First-principles data

ordered W₀.₇₅Mo₀.₂₅N (Cm, monoclinic)
functional: DFT (PBEsol)
mean density of states in a window of roughly ±0.4 eV centred on E_F: 0.530 states/eV per atom

WTiIr₂O₈ (Immm, orthorhombic)
functional: DFT (r2SCAN)
mean density of states in a window of roughly ±0.4 eV centred on E_F: 0.278 states/eV per atom

NaZn₄As₃ (R-3m, rhombohedral), Li substituting for Zn (4-fold site), doped with 6.25% lithium
functional: DFT (r2SCAN)
remark: doubtful
mean density of states in a window of roughly ±0.4 eV centred on E_F: 0.115 states/eV per atom

famatinite Cu₃SbS₄, Pd substituting for Cu (site 1 of 2), on 1 of 12 sublattice sites
functional: DFT (PBEsol)
mean density of states in a window of roughly ±0.4 eV centred on E_F: 0.399 states/eV per atom

AlRe₃ (Fm-3m, cubic)
functional: WC
mean density of states in a window of roughly ±0.4 eV centred on E_F: 0.696 states/eV per atom

VC (Immm)
functional: DFT (PBEsol)
mean density of states in a window of roughly ±0.4 eV centred on E_F: 0.539 states/eV per atom
direction-averaged ω_p: 6.266 eV
directionally averaged resistivity–mean free path product: 6.289 10⁻¹⁶ Ω m²

GaAl₅N₅P (P3m1, trigonal), Hg substituting for Al (site 2 of 5), on 1 of 15 sublattice sites
functional: DFT-LDA
mean density of states in a window of roughly ±0.4 eV centred on E_F: 0.029 states/eV per atom

PtSeTe (P3m1, trigonal), neutral vacancy on the Pt sublattice, simulation box of 27 atoms
functional: DFT (PBEsol)
mean density of states in a window of roughly ±0.4 eV centred on E_F: 0.393 states/eV per atom

Pd
functional: DFT (PBE)
remark: doubtful
mean density of states in a window of roughly ±0.4 eV centred on E_F: 1.686 states/eV per atom

TiSe (Pnma), Sn substituting for Ti, 25% Sn
functional: optB86b-vdW
mean density of states in a window of roughly ±0.4 eV centred on E_F: 0.719 states/eV per atom

NiZnSe₂ (R-3m, rhombohedral), -1.6% biaxial strain in the (0001) plane ({111} of the parent cubic lattice)
functional: DFT (r2SCAN)
mean density of states in a window of roughly ±0.4 eV centred on E_F: 0.606 states/eV per atom

Sn₄S₆TeSe (Pm, monoclinic)
functional: DFT-LDA
mean density of states in a window of roughly ±0.4 eV centred on E_F: 0.127 states/eV per atom

InBP₂ (R3m, rhombohedral)
functional: DFT (PBEsol)
mean density of states in a window of roughly ±0.4 eV centred on E_F: 0.126 states/eV per atom

Sc2PBr3 (P4/mmm)
functional: DFT (PBE)
mean density of states in a window of roughly ±0.4 eV centred on E_F: 0.337 states/eV per atom
polycrystalline shear modulus in the Voigt-Reuss-Hill approximation: 32.03 GPa
VRH Young's modulus: 80.34 GPa
C11: 120.8 GPa
C12: 25.49 GPa
C13: 10.24 GPa

CoNiAl₂ (P4/mmm, tetragonal), Au substituting for Ni, doped with 25% gold
functional: DFT (PBE)
mean density of states in a window of roughly ±0.4 eV centred on E_F: 0.463 states/eV per atom
spin polarisation near the Fermi level: 1.92 %
total spin magnetic moment of the cell: 2.59 μ_B
largest local spin magnetic moment μ_spin: 0.640 μ_B

Hf₂MoWO₁₀ (Cm, monoclinic), Nb substituting for Hf (site 2 of 2), on 1 of 4 sublattice sites
functional: LAK
mean density of states in a window of roughly ±0.4 eV centred on E_F: 0.054 states/eV per atom

PdPb2 (I4/mcm), Ag substituting for Pd, 1 in 8
functional: DFT (PBE)
mean density of states in a window of roughly ±0.4 eV centred on E_F: 0.466 states/eV per atom

CsScBr₂Cl (Cmmm, orthorhombic), neutral vacancy on the Cs sublattice, biaxial ε_∥ = +2.25% on (110), 30 atoms/cell
functional: DFT (PBE)
mean density of states in a window of roughly ±0.4 eV centred on E_F: 0.544 states/eV per atom

SnSi₃C₂Ge₂ (R3m, rhombohedral), neutral O interstitial defect, simulation box of 32 atoms
functional: DFT (PBEsol)
mean density of states in a window of roughly ±0.4 eV centred on E_F: 0.111 states/eV per atom

Ni (Fm-3m)
functional: AM05
mean density of states in a window of roughly ±0.4 eV centred on E_F: 1.487 states/eV per atom
spin polarisation near the Fermi level: -69.41 %
largest local spin magnetic moment μ_spin: 0.684 μ_B
experiment: ordered moment = 0.6 μB (fcc, for Ni, 0 K, neutron diffraction)

HfZrV₂H₈ (R-3m, rhombohedral)
functional: DFT (PBE)
mean density of states in a window of roughly ±0.4 eV centred on E_F: 0.450 states/eV per atom
spin polarisation near the Fermi level: 8.27 %

FeB-type HfSi
functional: r²SCAN+SOC
mean density of states in a window of roughly ±0.4 eV centred on E_F: 0.244 states/eV per atom

Si3C (R3m), B substituting for C, 25% B
functional: DFT (r2SCAN)
remark: doubtful
mean density of states in a window of roughly ±0.4 eV centred on E_F: 0.120 states/eV per atom

Pd₂Pt₂Si₃Ge (Pm, monoclinic)
functional: DFT (PBEsol)
mean density of states in a window of roughly ±0.4 eV centred on E_F: 0.266 states/eV per atom
energy relative to the composition-weighted average of PdPtGe₂ and PdPtSi₂ in their Pmc21 forms: 1.107 meV atom⁻¹